DFT results

When Sr2NiTeO6 (I4/m) is calculated with r²SCAN+U, the average on-site force constant of Sr is 109 N/m, the average on-site force constant of Ni is 172 N/m, the average on-site force constant of Te is 768 N/m and the average on-site force constant of O is 197 N/m.
We ran r²SCAN and r²SCAN+rVV10 on olivine-type Ca$_{2}$GeS$_{4}$ and found that its static ε$_{r}$ is 7.9.
We ran r²SCAN+rVV10 on Au3F8 (P21/c) (at 300 K) and found that its median phonon mean free path for heat conduction is 14 nm, its median heat-carrier speed is 1.3 km/s and its median τ$_{ph}$ (heat carriers) is 8.9 ps.
We ran r²SCAN on tetragonal TbPd2Ge2 (terbium palladium germanide) (I4/mmm, no. 139) and found that its Tb-projected mean phonon frequency is 83 cm⁻¹, its Pd-projected mean phonon frequency is 118 cm⁻¹ and its Ge-projected mean phonon frequency is 175 cm⁻¹.
We ran r²SCAN+rVV10 on CuIn$_{2}$AsTe$_{2}$ (I$\bar{4}$m2, #119) (remark: may be too low, without LO-TO splitting) and found that its highest lattice vibrational frequency is 222 cm⁻¹.
When TmPdAs (Pnma, #62) is calculated with r²SCAN with spin–orbit coupling (remark: The undoped crystal's own electrons and holes change the coefficient by 10 μV/K or more up to 10¹⁹ per cm³ at 300 K, up to 10²⁰ at 600 K and up to 10²⁰ at 900 K, and the second set's often at heavier doping and lower temperature too. Those values, of which some even have their sign reversed, hang on the gap, and on giving electrons and holes the same relaxation time. r2SCAN usually makes a gap too narrow. In the DFT code and without spin-orbit coupling, HSE06 gives these bands no gap), the undoped electrical conductivity over relaxation time at 300 K is 2.5 ×10¹⁸ per Ω m s, the undoped electrical conductivity over relaxation time at 600 K is 7.2 ×10¹⁸ per Ω m s and the undoped electrical conductivity over relaxation time at 900 K is 12 ×10¹⁸ per Ω m s.
We ran r²SCAN with spin–orbit coupling on electron carriers in Ca$_{4}$BiSbS (I4mm, #107) (remark: The undoped crystal's own electrons and holes change the coefficient by 10 μV/K or more up to 10¹⁸ per cm³ at 900 K, and the second set's often at heavier doping and lower temperature too. Those values hang on the gap, and on giving electrons and holes the same relaxation time. r2SCAN usually makes a gap too narrow. HSE06 gives these bands a gap of 1.03 eV) and found that its maximum S²σ/τ at 300 K is 7.2 ×10¹⁰ W/(m K² s), its maximum S²σ/τ at 600 K is 21 ×10¹⁰ W/(m K² s) and its maximum S²σ/τ at 900 K is 36 ×10¹⁰ W/(m K² s).
We ran r²SCAN+rVV10 and r²SCAN on stannous phosphite (Cc, #9) and found that its elastic constant C$_{46}$ is -0.7 GPa.
When ordered HgTe$_{0.25}$S$_{0.75}$ (Pmn2$_{1}$, #31) is calculated with r²SCAN+rVV10, the Hg-projected mean phonon frequency is 55 cm⁻¹, the Te-projected mean phonon frequency is 112 cm⁻¹ and the S-projected mean phonon frequency is 234 cm⁻¹.
We ran r²SCAN on LiCu$_{2}$AsS$_{4}$ (I$\bar{4}$2m, #121) (at 300 K) and found that its percentage ratio of third-order to harmonic forces under classical thermal sampling is 23, its percent of heat-carrying phonon scattering due to four-phonon processes is 14 and its percentage of κ$_{lat}$ carried by phonon coherences is 3.
We ran r²SCAN on Zn2SiF8 (C2/m) and found that its strongest IR peak position is 718 cm⁻¹, its maximum IR mode intensity is 812 km/mol, its total IR intensity is 3520 km/mol and its highest infrared-active longitudinal optical mode frequency is 834 cm⁻¹.
When Cs$_{2}$PoI$_{6}$ (Fm$\bar{3}$m, #225) is calculated with r²SCAN+rVV10, the highest lattice vibrational frequency is 160 cm⁻¹, the frequency of the uppermost LO branch as q → 0 is 159 cm⁻¹, the average phonon frequency is 62 cm⁻¹, the θ$_{D}$ (from mean phonon frequency) is 119 K, the widest phononic band gap is 44 cm⁻¹ and the zero-point energy (ZPE) is 11.5 meV/atom.
When zinc-blende InP (F-43m) is calculated with r²SCAN, the large-polaron binding energy for holes is 12 meV and the electron polaron binding energy (Fröhlich model) is 5 meV.
We ran r²SCAN on Bi$_{2}$MgPtO$_{6}$ (P2$_{1}$/c, #14) (at 600 K) and found that its κ$_{L}$ along a is 2.7 W/m·K, its LTC along the b-axis is 1.9 W/m·K and its c-axis lattice thermal conductivity is 2.4 W/m·K.
We ran r²SCAN on TbNiAl (P$\bar{6}$2m, #189) and found that its energy of the highest-frequency phonon mode is 40 meV.
When MgFeSn$_{2}$O$_{6}$ (P1, #1) is calculated with r²SCAN+U, the root-mean-square displacement of tin atoms along a at 298 K is 0.056 Å, the u$_{rms}$(Sn) along b at 298 K is 0.057 Å, the rms thermal displacement of Sn atoms parallel to c at 298 K is 0.064 Å, the root-mean-square displacement of oxygen atoms along a at 298 K is 0.071 Å, the u$_{rms}$(O) along b at 298 K is 0.072 Å and the rms thermal displacement of O atoms parallel to c at 298 K is 0.076 Å.
When Bi3AsS6 (P21/m) is calculated with r²SCAN with spin–orbit coupling (remark: The undoped crystal's own electrons and holes change the coefficient by 10 μV/K or more up to 10¹⁸ per cm³ at 600 K and up to 10²⁰ at 900 K, and the second set's often at heavier doping and lower temperature too. Those values, of which some even have their sign reversed, hang on the gap, and on giving electrons and holes the same relaxation time. r2SCAN usually makes a gap too narrow. HSE06 gives these bands a gap of 0.95 eV), the undoped electrical conductivity over relaxation time at 600 K is 0.028 ×10¹⁸ per Ω m s and the undoped electrical conductivity over relaxation time at 900 K is 0.30 ×10¹⁸ per Ω m s.
When Sr$_{2}$C$_{3}$ (Fdd2, #43) is calculated with r²SCAN, the highest infrared-active longitudinal optical mode frequency is 1755 cm⁻¹.
When MgHfN2 (Pnma) is calculated with r²SCAN, the Fröhlich α (electrons) is 1.15, the electron polaron binding energy is 91 meV, the electron polaron effective mass is 0.72 m0, the α$_{h}$ is 1.07, the E$_{b}$ (hole polaron) is 85 meV and the polaron-renormalized hole effective mass is 0.57 m0.
We ran r²SCAN on Dy$_{2}$Fe$_{2}$Si$_{2}$C (C2/m, #12) and found that its root-mean-square displacement of silicon atoms along a at 298 K is 0.074 Å, its u$_{rms}$(Si) along b at 298 K is 0.064 Å, its rms thermal displacement of Si atoms parallel to c at 298 K is 0.070 Å, its root-mean-square displacement of carbon atoms along a at 298 K is 0.066 Å, its u$_{rms}$(C) along b at 298 K is 0.072 Å and its rms thermal displacement of C atoms parallel to c at 298 K is 0.077 Å.
When CuSe2Br (P21/c) is calculated with r²SCAN+rVV10, the average on-site force constant of Cu is 77 N/m, the average on-site force constant of Se is 127 N/m and the average on-site force constant of Br is 68 N/m.
When holes in BaGaAsO (P63mc) is calculated with HSE06 with spin–orbit coupling, the Seebeck coefficient at 300 K and a carrier concentration of 1e+18 cm⁻³ is 391 μV/K, the Seebeck coefficient at 300 K and a carrier concentration of 1e+19 cm⁻³ is 207 μV/K, the Seebeck coefficient at 300 K and a carrier concentration of 1e+20 cm⁻³ is 89 μV/K and the Seebeck coefficient at 300 K and a carrier concentration of 1e+21 cm⁻³ is 44 μV/K.
We ran r²SCAN on dimagnesium tricarbide (Pnnm, #58) and found that its volume is 12.5 Å3/atom.
When AgScSnS$_{4}$ (Imma, #74) is calculated with HSE06 with spin–orbit coupling, the Seebeck tensor component S$_{aa}$ at 600 K without doping is -603 μV/K, the Seebeck tensor component S$_{aa}$ at 900 K without doping is -368 μV/K, the undoped b-axis Seebeck coefficient at 600 K is -201 μV/K, the undoped b-axis Seebeck coefficient at 900 K is -192 μV/K, the Seebeck coefficient S$_{c}$ of the undoped material at 600 K is -438 μV/K and the Seebeck coefficient S$_{c}$ of the undoped material at 900 K is -271 μV/K.
We ran r²SCAN on BeTe (F-43m) and found that its root mean square displacement (RMSD) of beryllium atoms along a single axis at 0 K is 6.9 pm, its root mean square displacement (RMSD) of beryllium atoms along a single axis at 300 K is 10.1 pm, its root mean square displacement (RMSD) of tellurium atoms along a single axis at 0 K is 3.6 pm and its root mean square displacement (RMSD) of tellurium atoms along a single axis at 300 K is 8.4 pm.
When Ag2GaAlO4 (I-4) is calculated with r²SCAN with spin–orbit coupling (remark: The undoped crystal's own electrons and holes change the coefficient by 10 μV/K or more up to 10¹⁸ per cm³ at 600 K and up to 10¹⁹ at 900 K, and the second set's often at heavier doping and lower temperature too. Those values, of which some even have their sign reversed, hang on the gap, and on giving electrons and holes the same relaxation time. r2SCAN usually makes a gap too narrow. HSE06 gives these bands a gap of 1.95 eV), the undoped electrical conductivity over relaxation time at 600 K is 0.0071 ×10¹⁸ per Ω m s and the undoped electrical conductivity over relaxation time at 900 K is 0.16 ×10¹⁸ per Ω m s.
When holes in NbPtGa (F-43m) is calculated with r²SCAN with spin–orbit coupling (remark: The undoped crystal's own electrons and holes change the coefficient by 10 μV/K or more up to 10¹⁸ per cm³ at 600 K and up to 10¹⁹ at 900 K, and the second set's often at heavier doping and lower temperature too. Those values hang on the gap, and on giving electrons and holes the same relaxation time. HSE06 gives these bands a gap of 0.92 eV), the Seebeck coefficient at 600 K and a carrier concentration of 1e+18 cm⁻³ is 584 μV/K, the Seebeck coefficient at 600 K and a carrier concentration of 1e+19 cm⁻³ is 438 μV/K, the Seebeck coefficient at 600 K and a carrier concentration of 1e+20 cm⁻³ is 258 μV/K and the Seebeck coefficient at 600 K and a carrier concentration of 1e+21 cm⁻³ is 104 μV/K.
When Ca$_{3}$IrO$_{6}$ (R$\bar{3}$, #148) is calculated with r²SCAN, the dω_max/dP is 5.7 cm-1/GPa, the Grüneisen constant of the highest-frequency vibration is 0.89, the smallest Gruneisen parameter of phonon modes at 50 cm-1 and above is -0.7 and the bulk modulus is 115 GPa.
When BiRuSe (P2$_{1}$/c, #14) is calculated with r²SCAN with spin–orbit coupling (remark: The undoped crystal's own electrons and holes change the coefficient by 10 μV/K or more up to 10¹⁹ per cm³ at 600 K and up to 10²⁰ at 900 K, and the second set's often at heavier doping and lower temperature too. Those values, of which some even have their sign reversed, hang on the gap, and on giving electrons and holes the same relaxation time. r2SCAN usually makes a gap too narrow. HSE06 gives these bands a gap of 0.80 eV), the intrinsic Seebeck coefficient along the direction of highest electrical conductivity at 300 K is -85 μV/K, the intrinsic Seebeck coefficient along the direction of highest electrical conductivity at 600 K is -204 μV/K, the intrinsic Seebeck coefficient along the direction of highest electrical conductivity at 900 K is -202 μV/K, the undoped Seebeck coefficient along the second-best conducting direction at 300 K is -190 μV/K, the undoped Seebeck coefficient along the second-best conducting direction at 600 K is -158 μV/K and the undoped Seebeck coefficient along the second-best conducting direction at 900 K is -166 μV/K.
We ran r²SCAN+rVV10 on calcium hydride iodide (P4/nmm, #129) (at 600 K) and found that its phonon frequency below which 50% of the heat is carried is 43 cm⁻¹ and its phonon frequency below which 90% of the heat is carried is 122 cm⁻¹.
When Ba$_{5}$Ir$_{2}$O$_{10}$ (C222$_{1}$, #20) is calculated with r²SCAN, the ΔH$_{f}$ is -2.19 eV/atom.
We ran r²SCAN on CeAgGe (P63mc) (at 600 K) and found that its κ$_{L}$ along a is 1.5 W/m·K, its LTC along the b-axis is 1.5 W/m·K and its c-axis lattice thermal conductivity is 1.3 W/m·K.